Simulation summary

[r2SCAN meta-GGA] PdPtIn2 in P-3m1: calculated band gap = 0.00 eV
[HSE06 hybrid DFT] Ga2Al4O9 in P-3c1: calculated band gap = 6.67 eV